Calculated properties

With r2SCAN+rVV10, we obtain for tetragonal Ge₃Te [P4/mmm] a volume of 22.5 A^3/atom.